Crystal  Space group  Functional  Result
RbBaRhH6  F-43m  r²SCAN + SOC  spin-orbit split-off energy 0.18 eV; magnitude of the valence-band spin splitting 0.00 meV; CB spin splitting 0.00 meV
Nb  P-1  r²SCAN  DOS(E_F) 1.06 per eV per atom
BaYFeO4  Pnma, no. 62  r²SCAN+U  magnetic moment 0.00 Bohr magnetons per atom
CsSrCuBr4  P21/m  HSE06  computed lowest direct bandgap 4.13 eV; computed band gap including spin-orbit coupling 4.05 eV
C10H11Cl5N2Re  P2_1/m, no. 11  r²SCAN+rVV10 shifted to the HSE06 gap  refractive index n_b at 589 nm 1.77; n(589 nm) at 43° from c 1.94; index of refraction at 30° to the a-axis for a wavelength of 589 nm 1.96
ordered TiI1.5Br1.5  P-62m, no. 189  r²SCAN+U+rVV10  shortest Ti–Br bond length 2.60 Å; shortest Ti–I bond length 2.80 Å
Fr2GaCl5  I4mm  r²SCAN+rVV10  effective mass of holes in the a–b plane 3.9 m0
La3Cu4P4O2  I4/mmm  r²SCAN  absorption cross section per unit volume of a small sphere in water from 400 to 700 nm 9.2 μm²/μm³; absorption cross section per unit volume of a small sphere in water from 700 to 1350 nm 6.0 μm²/μm³
LuIn(BO3)2  R-3, no. 148  r²SCAN shifted to the HSE06 gap  direct optical absorption onset E_onset at 1 μm⁻¹ 6.17 eV; computed absorption onset relative to the band gap 0.47 eV; direct optical absorption onset E_onset at 10 μm⁻¹ 7.18 eV; optical absorption coefficient for vertical transitions at a wavelength of 589 nm 0.00 per μm; limiting efficiency of a 0.5-micrometre-thick solar cell based on the direct absorption spectrum 0.0 %
ordered Cs1.5Na0.5ThS3  C2/m, no. 12  r²SCAN+rVV10  shortest Th–S bond length 2.80 Å; shortest Na–S bond length 2.98 Å; shortest Cs–S bond length 3.40 Å
NbCo2B  P2_1/c, no. 14  r²SCAN  DOS(E_F) 0.45 per eV per atom
(NH4)2NaInF6  Fm-3m  HSE06  computed lowest direct bandgap 7.64 eV; computed band gap including spin-orbit coupling 7.57 eV